DFT results

SnGeSeTe (P2<sub>1</sub>/m, no. 11) | LDA (remark: doubtful: it includes the strain energy of another functional's geometry) | heat of formation: -0.21 eV/atom
Hf5Co4Ge (P4/mmm) | PET-OMat-S (machine-learned potential) | cell volume per atom: 16.3 Å³ per atom
GaAlN<sub>2</sub> (Pca2<sub>1</sub>, no. 29) | LDA | reciprocal of the direction-averaged inverse hole effective mass: 0.626 mₑ
CaMg5Se6 (C2/m) | r²SCAN | unit cell dimension a: 6.797 Å | lattice parameter b: 11.78 Å | cell parameter along the c axis: 6.793 Å | calculated density: 4.114 g cm⁻³ | mean nearest-neighbour distance: 2.707 Å | β angle of the conventional unit cell: 109.5 degrees
Rh<sub>2</sub>Cu<sub>2</sub>Zn (R-3m, no. 166) | HSE06 | calculated band gap: 0.00 eV
V<sub>2</sub>MoCrN<sub>4</sub> (P-6m2, no. 187) | r²SCAN | cell volume per atom: 8.8 Å³ per atom
BeMnSe<sub>2</sub> (I-42d, no. 122) | RS-DDH | net spin moment: 0.00 μ_B/atom
HgSnSeTe (R3m, no. 160) | vdW-DF3-opt2 (remark: doubtful: it includes the strain energy of another functional's geometry) | heat of formation: -0.22 eV/atom
Ca<sub>2</sub>Au<sub>10</sub>AlGa (P-4m2, no. 115) | PBEsol | 589 nm reflectivity: 60.01 % | refractive index at a wavelength of 589 nm: 2.341 | optical constant k at λ = 589 nm: 3.501 | optical constant k at λ = 193 nm: 1.659
Sc<sub>5</sub>In<sub>4</sub>Ge (P4/mmm, no. 123) | PBEsol | cell volume per atom: 20.9 Å³ per atom
Pt<sub>5</sub>Ni<sub>2</sub>Ge<sub>4</sub> (P3m1, no. 156) | mBEEF | density of states within about 0.4 eV of the Fermi energy: 0.363 states/eV per atom
Hf<sub>2</sub>N<sub>2</sub>Se (P6<sub>3</sub>/mmc, no. 194) | PBEsol | strong-absorption edge at α = 10 × 10⁴ cm⁻¹: 2.660 eV | 589 nm reflectivity: 30.29 % | refractive index at a wavelength of 589 nm: 3.448 | optical constant k at λ = 589 nm: 0.011 | refractive index at a wavelength of 193 nm: 2.378 | optical constant k at λ = 193 nm: 2.181
C2I4O2Pt2 (C2/c), +1.6% biaxial strain in the (010) plane, other dimensions held | HSE06+D3(BJ) (remark: doubtful) | electron effective mass m*: 1.84 mₑ
MoIrNi (P2<sub>1</sub>/m, no. 11) | PBEsol | cell volume per atom: 13.2 Å³ per atom
Mn<sub>3</sub>AlB<sub>4</sub> (Pmmm, no. 47) | PBEsol | heat of formation: -0.46 eV/atom
PbCd2Se2Te (Immm) | HSE06 | calculated band gap: 0.00 eV